Calculated properties

At the HSE06 level, 4H-ZnS shows a computed minimum direct band gap of 3.46 eV. Experiment gives ZnS (P63mc) a band gap of 3.85 eV (4H).
At the r²SCAN+U level, K2MoF5 in Pnma shows a formation energy of -2.97 eV/atom.
At the r²SCAN+rVV10 level, the (10-1) Cu2HgSnTe3S surface in Cm shows a surface energy per unit area of 0.47 J m-2.
According to r²SCAN, Fe2Pt3 in Fdd2 has a largest local moment of 3.36 Bohr magnetons, a net magnetization of 1.24 T, an absolute DOS spin polarization at EF of 51 % and an energy change from FM to the most stable non-FM ordering of 47 meV per magnetic atom.
At the r²SCAN+rVV10 level, the (023) Sc4SeS2 surface in Cmcm shows a workfunction of 3.23 eV.
According to r²SCAN+rVV10, ScSbTe3 in Pnma has a computed E_gap of 0.85 eV.
According to r²SCAN+rVV10, SrEu7Er8Te16 in R-3m has a volume per atom of 30.6 A^3/atom.
At the the study of adsorption in HSE06+D4 (starting from r²SCAN+rVV10's structures) level, the (010) surface of CsNi(SCN)3 in P21/c shows an energy of adsorption of CO from the D4-corrected HSE06 hybrid functional of -0.16 eV.